At the LDA level, Zn at the Ag position (Zn(Ag)) in tetragonal AgCuGa4 (space group P4/mmm, no. 123) (1 of 4 replaced) (remark: doubtful: it includes the strain energy of another functional's geometry) shows a substitution energy of 0.08 eV.
According to r²SCAN, As at the Si position (As(Si)) in hexagonal La2PdSi3 (space group P6/mmm, no. 191) (1 of 12 replaced) has a substitution energy of -0.41 eV.